Simulation summary

formula  case  method  remark  result
non-crystalline In–Ga–Zn oxide with [In]:[Ga]:[Zn] = 3:1:2  36 In atoms, defect-free, quenched sample 6  LAK on r2SCAN geometries  such values missed their lab check, which had only other elements; a learned potential made the glass  overall mean magnitude of the ¹¹⁵In NMR quadrupolar coupling C_Q 207 MHz; average absolute nuclear quadrupole coupling constant (C_Q) of ¹¹⁵In for the 17 sites with 5-fold oxygen coordination 220 MHz; average absolute nuclear quadrupole coupling constant (C_Q) of ¹¹⁵In for the 18 sites with 6-fold oxygen coordination 200 MHz
InGaZnO4 in the amorphous state  24 In atoms, defect-free, quenched sample 5  r2SCAN with semicore states  such values missed their lab check, which had only other elements; a learned potential made the glass  overall mean magnitude of the ¹¹⁵In NMR quadrupolar coupling C_Q 201 MHz; average absolute nuclear quadrupole coupling constant (C_Q) of ¹¹⁵In for the 12 sites with 5-fold oxygen coordination 194 MHz; average absolute nuclear quadrupole coupling constant (C_Q) of ¹¹⁵In for the 11 sites with 6-fold oxygen coordination 204 MHz
non-crystalline In–Ga–Zn oxide with [In]:[Ga]:[Zn] = 1:3:6  7 In atoms, defect-free, quenched sample 1  r2SCAN with semicore states  such values missed their lab check, which had only other elements; a learned potential made the glass  overall mean magnitude of the ¹¹⁵In NMR quadrupolar coupling C_Q 204 MHz; average absolute nuclear quadrupole coupling constant (C_Q) of ¹¹⁵In for the 3 sites with 5-fold oxygen coordination 255 MHz; average absolute nuclear quadrupole coupling constant (C_Q) of ¹¹⁵In for the 3 sites with 6-fold oxygen coordination 136 MHz